First-principles data

Crystal; Space group; Method; Remark; CoIn4–CoMg4 mixing energy (Pm-3m endmembers as reference) [meV/atom]
CoMg3In; P4/mmm, no. 123; hybrid DFT (HSE06); doubtful: the cell and its end members may not have kept one structure; -64.02
CoMgIn3; Pm-3m; DFT (PBEsol); doubtful: the cell and its end members may not have kept one structure; -42.55